Calculated properties

orthorhombic BaSi6N8 [Imm2], Si vacancy, site 4d at 0 0.37 0.48, in the growth that favours it most by r2SCAN with HSE06 band edges => formation energy ΔE_f with the Fermi level at the center of the bandgap 6.53 eV
orthorhombic ordered ScTe0.75Se0.25 [Cmmm], (010) facet, outermost layer Sc2TeSe, subsurface Sc by DFT-r2SCAN => work function φ 3.10 eV
2H-tungsten diselenide, substitutional F on the Se site by DD-RSH-CAM => (+/0) donor level above the valence band 0.71 eV, (+/0) donor level below the conduction band 0.81 eV, (0/-) acceptor level above the valence band 1.44 eV, (0/-) acceptor level below the conduction band 0.08 eV
thortveitite (Sc2Si2O7) [C2/m], (111) surface, ending in O over ScO, from the bulk band edges by DFT-r2SCAN => electron affinity χ 2.30 eV
rhombohedral Sr6CaZrB6O18 [R-3], substitutional La on the Ca site by r2SCAN with HSE06 band edges (remark: further charges may be stable) => unpaired-electron count n_unp at a net charge of +1 0.00, unpaired-electron count n_unp at a net charge of 0 1
orthorhombic ordered CdTe0.75S0.25 [Pmm2], substitutional Li on the Cd site, site 1b at 0 0.5 0.06, in the growth that favours it most by r2SCAN+rVV10 with HSE06 band edges => formation energy ΔE_f with the Fermi level at the center of the bandgap 0.28 eV
tetragonal magnesium germanium nitride [I-42d], Ge vacancy by r2SCAN with HSE06 band edges => unpaired-electron count n_unp at a net charge of -2 0.00, unpaired-electron count n_unp at a net charge of -3 1, unpaired-electron count n_unp at a net charge of -4 0.00
monoclinic ZnAg2SiS4 [Pc], Si vacancy, in the growth that favours it most by r2SCAN with HSE06 band edges (remark: further charges may be stable) => E_f(q = -3, E_F = E_VBM) 8.61 eV, E_f(q = -4, E_F = E_VBM) 11.47 eV
L12 Ir3Hf, (100) facet, outermost layer HfIr, subsurface 2 Ir and, on the other side, outermost layer 2 Ir, subsurface HfIr by DFT-r2SCAN => mean surface excess energy per unit area 3.19 J/m², average isotropic surface stress (positive = tensile) 2.9 N/m
monoclinic SnMnF4 [C2] by DFT-HSE06 => theoretical monolayer bandgap E_g 5.09 eV
tetragonal Cd2HgMgS4 [I-42m], substitutional Al on the Mg site by r2SCAN+rVV10 with HSE06 band edges => (+/0) donor level above the valence band 2.19 eV, (+/0) donor level below the conduction band 0.03 eV
luzonite Cu3AsS4, As vacancy, in the growth that favours it most by r2SCAN with HSE06 band edges (remark: further charges may be stable) => formation energy ΔE_f with the Fermi level at the center of the bandgap 1.49 eV
tetragonal barium calcium tungstate [I4/m], substitutional Li on the Ca site by r2SCAN with HSE06 band edges => spectral width of the emission at T = 300 K (e⁻ capture, initial q = 0) 0.72 eV
triclinic Hf3CeO8 [P-1], Hf vacancy, site 2i at 0.23 0.71 0.99 by DFT-HSE06 (remark: further charges may be stable) => (-/4-) transition level above the valence band 1.94 eV, (-/4-) transition level below the conduction band 1.99 eV
orthorhombic ScMgYSe4 [Imma], (001) facet, outermost layer a half layer of Mg, subsurface 2 Se, from the bulk band edges by r2SCAN+rVV10 => VBM depth below vacuum 5.49 eV
orthorhombic Sc2TeSe2 [Immm], (001) facet, outermost layer a half layer of Te, subsurface Sc, from the bulk band edges by DFT-HSE06 => VBM depth below vacuum 6.31 eV
zircon (ZrSiO4), substitutional F on the O site paired with an O vacancy by DFT-r2SCAN => (3+/+) transition level above the valence band 2.39 eV, (+/-) transition level above the valence band 4.59 eV, (-/2-) double acceptor level above the valence band 4.90 eV
In0.375Ga0.625Se [P-6m2], random alloy by r2SCAN+rVV10 => volume 26.4 Å³/atom
tetragonal SrTe3O8 [P42/m], O vacancy, site 8k at 0.19 0.59 0.19 by r2SCAN with HSE06 band edges (remark: further charges may be stable) => ZPL energy for electron capture by the +2 charge state 2.09 eV, reorganisation energy λ for electron capture by a centre of charge +2 1.20 eV, mean energy of the phonons coupled to electron capture by a center of charge +2 48 meV, HR factor S, lower limit (e⁻ capture, charge state +2) 25.2, classical NMP barrier (e⁻ capture, initial charge state +2) 0.17 eV, luminescence band maximum for radiative capture of an electron by the defect with charge +2 0.89 eV
beta-silicon nitride [P63/m], substitutional Hf on the Si site paired with a Si-on-N antisite by DFT-HSE06 (remark: Hf_Si–Si_N(+4) may not be converged; Hf_Si–Si_N(+3) may not be converged) => (4+/3+) transition level above the valence band 0.48 eV, (4+/3+) transition level below the conduction band 5.30 eV
tetragonal zinc dibromide [I41/acd], Zn vacancy, in the growth that favours it most by r2SCAN+rVV10 with HSE06 band edges => E_f(q = +2, E_F = E_VBM) 3.13 eV, E_f(q = +1, E_F = E_VBM) 2.90 eV, E_f(q = 0, E_F = E_VBM) 3.73 eV, E_f(q = -1, E_F = E_VBM) 5.17 eV, E_f(q = -2, E_F = E_VBM) 7.04 eV
cubic AlFe2Si [Pm-3m], (111) facet, outermost layer Fe, subsurface AlSi3 by DFT-r2SCAN => work function φ 4.51 eV
tetragonal NiBa2F6 [I4/mmm], (103) facet, outermost layer a half layer of F, subsurface F and F by r2SCAN+U => surface energy per unit area 0.52 J/m²
wurtzite gallium(III) nitride, substitutional In on the Ga site paired with H in an interstitial position by DFT-r2SCAN => metastable (0/-) acceptor level above the valence band 1.59 eV
chalcopyrite silver aluminum disulfide [I-42d], (110) facet, outermost layer S, subsurface AgAl by DFT-r2SCAN => Δz of surface S (positive away from the slab center) 0.34 Å
monoclinic K3BAs2 [C2/c], substitutional O on the As site by r2SCAN+rVV10 with HSE06 band edges => unpaired-electron count n_unp at a net charge of +1 0.00, unpaired-electron count n_unp at a net charge of 0 1, unpaired-electron count n_unp at a net charge of -1 0.00
Sr3Ta2O8 [C2/c], (001) surface, ending in half a plane of Sr over O, from the bulk band edges by DFT-r2SCAN => VBM depth below vacuum 5.40 eV
tetragonal magnesium orthotitanate [P4122], Ti interstitial by r2SCAN with HSE06 band edges => (4+/3+) transition level above the valence band 3.43 eV, (4+/3+) transition level below the conduction band 1.80 eV, (3+/2+) triple donor level above the valence band 3.88 eV, (3+/2+) triple donor level below the conduction band 1.35 eV
triclinic SrSbS2F [P-1], S vacancy, site 2i at 0.22 0.96 0.19 by r2SCAN+rVV10 with HSE06 band edges (remark: further charges may be stable) => (2+/+) double donor level above the valence band 1.32 eV, (2+/+) double donor level below the conduction band 0.74 eV, (+/0) donor level above the valence band 1.40 eV, (+/0) donor level below the conduction band 0.66 eV
triclinic C20H10F2N2O2 [P-1], H vacancy, site 2i at 0.11 0.28 0.38 by r2SCAN+rVV10 with HSE06 band edges (remark: further charges may be stable) => (0/-) acceptor level above the valence band 2.89 eV, (0/-) acceptor level below the conduction band 0.86 eV
orthorhombic Ni2MgY [Amm2], vacancy-mediated Ni self-diffusion, path: the easiest by r2SCAN on a learned potential's paths => E_m 0.31 eV
cubic RhRuMnTa [F-43m], (110) facet, outermost layer RhRuMnTa, subsurface RhRuMnTa by DFT-r2SCAN => isotropic surface stress f (tensile positive) 3.0 N/m